Simulation summary

## bare monoclinic HfO2(-111), surface Hf atom (bonded to 6 O and H, and to C of the adsorbate; 1.5 Å below the adsorbate-free surface's top heavy atom) beside intact adsorbed ZrCp(NMe2)3, coverage 0.76 per nm²
r²SCAN ΔSCF on r²SCAN+rVV10 geometries results
remark: its lab check passed, but had no case like this; its calibration, in a metal, may not carry over; less sure for a transition metal in a compound
Hf 4f7/2 core-level binding energy (CLBE, from the surface's pre-adsorption vacuum level, aligned to one measured peak): 21.59 eV